crystal, symmetry, method, remark, mixing energy relative to InAs and GaAs in the P63mc structure [meV/atom]
ordered In0.5Ga0.5As, Cm, optB88-vdW, doubtful: it includes the strain energy of another functional's geometry, 7.730